DFT results

An O atom (neighbours In at 2.10 Å (which has 6 O), Zn at 2.11 Å (4 O), In at 2.12 Å (5 O), In at 2.23 Å (6 O)) in amorphous In-Ga-Zn oxide (In:Ga:Zn = 3:1:1) (defect-free, quenched sample 8, 1 eV broadening, energy scale calibrated to ZnO's measured peak) was studied in LAK with a full core hole on r2SCAN geometries (remark: such values missed their lab check; a learned potential made the glass), where its O K-edge absorption onset at a cross section of 0.25 Mb equals 531.84 eV, its O K-edge XAS centroid (528–548 eV) equals 538.05 eV, its O K-edge NEXAFS peak position (1st of 3) equals 533.8 eV, its O K-edge NEXAFS peak energy (2nd peak out of 3) equals 537.2 eV and its energy of the 3rd of 3 peaks in the O K-edge XAS spectrum equals 539.0 eV. Within LAK on r2SCAN geometries, an O atom (bonded to 4 In at 2.11 to 2.18 Å) (the higher in coupling of 2 such) in amorphous In-Ga oxide (In:Ga = 2:1) (defect-free, quenched sample 5) (remark: such values missed their lab check; a learned potential made the glass) is found to have an electric quadrupole coupling constant C_Q of the O-17 nucleus of 2.53 MHz.